First-principles data

Within rev-vdW-DF2, a parallel bilayer of GaSe-type AlS on H-MoTe2 in AbA BccB stacking (stacking listed bottom to top, anions in uppercase, layers strained to a common in-plane lattice constant) (remark: not checked against measurements) is found to have a calculated band gap E_g of 0.72 eV.
Cu_In in c-In2O3 (6-fold O-coordinated In site, mean distance 2.18 Å, total magnetic moment 2 μB for q = 0 and 1 μB for q = -1, metastable configuration for q = -1) was studied in hybrid DFT (HSE06) (remark: such values missed their lab check), where its ΔE_rel at q = 0, initial geometry q = -1 equals 0.92 eV, its dimensionless Huang–Rhys coupling constant S for the defect relaxing in charge state 0 from its charge -1 geometry equals 23, its effective phonon frequency ħΩ for charge state 0 in the 0/-1 configuration coordinate diagram equals 36 meV, its ΔE_rel at q = -1, initial geometry q = 0 equals 0.95 eV, its dimensionless Huang–Rhys coupling constant S for the defect relaxing in charge state -1 from its charge 0 geometry equals 28 and its effective phonon frequency ħΩ for charge state -1 in the 0/-1 configuration coordinate diagram equals 30 meV.
A C atom (bonded to H, 2 C and Ru; one of 7 alike) of intact adsorbed Ru(EtCp)2 on bare monoclinic ZrO2(-111) (coverage 0.75 per nm²) was studied in r2SCAN ΔSCF on r2SCAN+rVV10 geometries (remark: its lab check passed, but had no case like this), where its C 1s binding energy (referenced to the vacuum level of the adsorbate-free surface, calibrated to one measured line) equals 289.99 eV.
Within HSE06-D3(BJ)//r2SCAN+rVV10 with a ωB97M-V cluster correction, the reaction O-H* + SiH3(NiPr2) → O-SiH3* + HNiPr2 (first ligand exchange) on Si(100)-2×1 surface with one OH and one H per dimer and all OH groups aligned on one side of the row (lateral cell size 1.18 nm²) (remark: not checked against measurements) is found to have an E_ads before reaction (negative = bound) of -0.71 eV, a reaction energy after byproduct desorption, relative to the separated reactants of -0.81 eV, a ΔE (separated reactants → adsorbed products, before desorption) of -1.21 eV and a desorption energy of the gas-phase product of 0.40 eV.
Within ωB97M-V//ωB97X-D3(BJ), gaseous MoF2 (name: molybdenum difluoride) (remark: a ground state's spin is unsure) is found to have a change in anion energy upon geometry optimization from the neutral structure of -0.21 eV.
Within r2SCAN molecular dynamics, the recoil ejection of Al from the surface of pristine NiAl(110) (kick along the outward normal to the Al atom, which has 6 Al-Ni and 4 Al-Al bonds to the surface and is outermost, 0.92 nm² cell at 0 K, one trajectory after a recoil of 6.623 eV) is found to have a potential energy gain after 7.91 fs of 0.44 eV, a potential energy gain after 16.28 fs of 1.39 eV, a potential energy gain after 23.92 fs of 2.33 eV, a potential energy gain after 34.25 fs of 3.35 eV, a potential energy gain after 46.12 fs of 4.16 eV and a potential energy gain after 57.36 fs of 4.72 eV.
Within r2SCAN+rVV10, the reaction Hf-O + HCl → Hf-Cl + H-O of one molecule with one Hf-O bond in a-HfO2 (minimum encountered when sampling such bonds) (remark: this method missed its lab check on reaction energies; a learned potential made the glass; the search is unsure in glasses with a metal; the attacked bond doesn't fully break) is found to have an energy change on reaction, starting from the free gas and the gas-free glass (negative when favoured) of -0.67 eV.
A C atom (bonded to 3 C and Ru; C-C 1.41 to 1.50 Å, C-Ru 2.20 Å; one of 2 alike) of intact adsorbed (2,4-dimethylpentadienyl)(ethylcyclopentadienyl)ruthenium on clean Mo(110) surface (areal coverage of 0.89 per square nanometer) was studied in r2SCAN on r2SCAN+rVV10 geometries (remark: partly dissociated, with a bond stretched by over 18%), where its Bader charge on C in the ground state equals -0.09 e, its Bader charge on core-ionised C, counting the hole's positive charge equals -1.18 e, its core-hole-induced increase in the adsorbate's Bader electron count (overestimates CT) equals 0.88 and its range of initial-state C 1s core-level shifts among like atoms (max − min) equals 0.07 eV.
the gas-phase dissociation GeH3(OMe) → GeH3 + OCH3 was studied in PBE0-D3(BJ)//ωB97X-D3(BJ) (remark: not checked against measurements), where its dissociation energy at 0 K equals 3.49 eV.
scandium ad-atom on a single freestanding sheet of 2H-phase WS2 was studied in hybrid DFT (HSE06) (remark: such sites, shapes and spins missed their lab check), where its out-of-plane height of Sc above the monolayer's outer atomic plane in the +1 charge state equals 1.72 angstrom, its q_Bader(Sc), charge state +1 equals 1.27 e, its total magnetic moment (spin only) in charge state 0 equals 3 μB, its nearest-neighbour Sc–S distance in charge state 0 equals 2.53 angstrom, its out-of-plane height of Sc above the monolayer's outer atomic plane in the 0 charge state equals 1.76 angstrom and its q_Bader(Sc), charge state 0 equals 1.04 e.
Within r2SCAN with HSE06 band edges, Ga_Hf in ordered Hf0.5Zr0.5O2 (space group P21) (ordered alloy) (remark: this method missed its lab check on levels) is found to have a ZPL of the conduction-band-to-defect transition (initial charge state 0) of 4.78 eV, a lattice reorganization energy λ (e⁻ capture, initial q = 0) of 1.15 eV, a ⟨ħω⟩ (e⁻ capture, initial q = 0) of 52 meV, a lower-bound estimate of the Huang–Rhys parameter S for electron trapping in charge state 0 of 22.2, a classical ΔE_b for nonradiative electron capture at charge 0 of 2.87 eV and a FWHM at 300 K of the luminescence from electron capture by a centre of charge 0 of 0.66 eV.
The Zn_Cu-N_i pair in Cu (space group Fm-3m) (cell with 108 lattice sites, defect–defect distance 1.99 Å, 4 bridging host atoms, N 5-fold coordinated to Cu) was studied in DFT (r2SCAN), where its minimum N-Cu distance equals 1.91 angstrom.
Within ωB97M-V//ωB97X-D3(BJ), the gas-phase dissociation PbMe → Pb + CH3 (remark: not checked against measurements; an atom's spin-orbit lowering may be too small) is found to have a dissociation energy at 0 K of 1.62 eV.
Within transition-state theory with Eckart tunneling on ωB97M-V//ωB97X-D3(BJ), the gas-phase silylation NiCp2 + SiH4 → Ni(SiH3)Cp + CpH (remark: not checked against measurements) is found to have a log10 P_rxn (per collision, T = 100 °C, high-pressure limit) of -26.8, a log10 P_rxn (per collision, T = 200 °C, high-pressure limit) of -21.8, a log10 P_rxn (per collision, T = 300 °C, high-pressure limit) of -18.5 and a log10 P_rxn (per collision, T = 400 °C, high-pressure limit) of -16.2.
an isolated Fe⁰–Ge⁰ atom pair (lowest-energy state found, zero impact parameter, as a function of c.m. collision energy) was studied in scalar-relativistic r2SCAN (remark: not checked against measurements), where its classical turning point at 1000 eV equals 0.541 angstrom and its classical turning point at 3000 eV equals 0.3837 angstrom.
Within r2SCAN+rVV10, the reaction [C6H4N3]H* + HfCl4 → [C6H4N3]HfCl3* + HCl at a full inhibitor layer of benzotriazole (bound by benzotriazole → C6H5N3*; 2.0 per nm²) on bare W(110) (1.48 nm² cell) (remark: an unconfirmed saddle) is found to have a Bader charge of the reacting N atom at the transition state of -1.38 e, a Bader charge of the reacting H atom at the transition state of 0.43 e, a Bader charge of the reacting Hf atom at the transition state of 2.21 e and a Bader charge of the reacting Cl atom at the transition state of -0.61 e.
perovskite (BaTiO3)_8 containing 6 substitutional Ca at Ba positions (one SQS supercell relaxed to zero stress, P42mc symmetry, a_pc ≤ b_pc ≤ c_pc, monodomain, fixed-strain response at T = 0 K) was studied in DFT-PBEsol (remark: the same calculation in r2SCAN+rVV10 missed its lab check; the perovskite cell's tilts and polarity may come from its cation order; the cell is polar, so this may be a frozen ferroelectric's response), where its large-signal ε_r (E ∥ b, ±1 MV/cm) equals 159, its P(1 MV/cm) − P(0) along b equals 14.00 μC/cm² and its stored energy density ∫E dP from 0 to 1 MV/cm along b equals 5.86 J/cm³.
an O vacancy with added S near the interface of amorphous SiO2 on amorphous InGaZnO4 (model 2) (3.2 Å into the amorphous InGaZnO4 from interface 1) was studied in HISS (remark: one site in one model; shallow levels aren't counted), where its charge state stable throughout the band gap of amorphous InGaZnO4 equals 0.00 e.
Within rev-vdW-DF2, CHC adlayer on the Ni(111) surface (lateral cell area: 0.85 nm²) is found to have a work function at an adsorbate density of 1.2 nm⁻² of 5.10 eV, a mean Bader charge per adsorbate at 1.2 per nm² of -0.67 e, a work function at an adsorbate density of 2.4 nm⁻² of 4.89 eV, a mean Bader charge per adsorbate at 2.4 per nm² of -0.68 e, a work function at an adsorbate density of 3.5 nm⁻² of 4.67 eV and a mean Bader charge per adsorbate at 3.5 per nm² of -0.68 e.
Within PBEsol on r2SCAN geometries, substitutional O solute on the As site at a coherent (111) twin boundary in As1 In1 (space group F-43m) (ortho-twin, in the +1 charge state) (remark: not checked against measurements) is found to have a dopant segregation energy at the site closest to the fault plane, taken from the side of the polar fault with the lower dopant energy, negative values meaning segregation is favored of -0.049 eV.
Within HSE06 on r2SCAN geometries, an O atom (bonded to 3 In and 1 Zn; 3.14 Å from the defect) at an O vacancy (charge 0; the missing O was bonded to 1 In and 2 Zn; nearest metals In at 1.7 Å, Zn at 1.7 Å, Zn at 2.6 Å, In at 3.5 Å and In at 3.6 Å) in indium zinc oxide (amorphous, 5 In per 1 Zn) (remark: such values missed their lab check; a learned potential made the glass) is found to have a ¹⁷O quadrupole coupling C_Q (eQV_zz/h) of -1.95 MHz.
Li_Si in sinoite (Si2ON2) was studied in r2SCAN with HSE06 band edges + a polaron self-interaction correction (remark: an unsure finite-size correction; a charge may not be stable; the host's gap may be too narrow; the carriers probably lie mostly on the host's atoms), where its charge-state transition level (-3/-2) referenced to the VBM equals 3.55 eV and its charge-state transition level (-3/-2) under the CBM equals 3.07 eV.
Within LAK ΔSCF on r2SCAN geometries, an In atom (neighbours O at 2.02, 2.12, 2.18, 2.27, 2.28 and 2.30 Å; nearest metal In at 3.00 Å) in InGaZnO4 (amorphous, quench rate = 270 K/ps) (sample 3, generated by quenching, no defect introduced) (remark: not checked against measurements; a learned potential made the glass) is found to have an In 3d core-level binding energy shift relative to the In average in the defect-free film of -0.27 eV.
Hf1 Si1 Te1 (space group P4/nmm) (r2SCAN-relaxed structure) was studied in LAK + Boltzmann transport with a constant mean free path (remark: the same calculation in r2SCAN missed its lab check; without dispersion, so weakly bound layers or chains may lie too far apart; so anisotropic that a polycrystal's value can lie far from the mean), where its single-band carrier concentration at 295 K from the absolute value of the mean R_H equals 1.06 ×10²² cm⁻³ and its Hall mobility per nm of mean free path at 295 K equals 2.09 cm² V⁻¹ s⁻¹.